Simulation summary

BiAlO3 in P63/mmc was studied in RPBE, where its theoretical band gap equals 1.46 eV.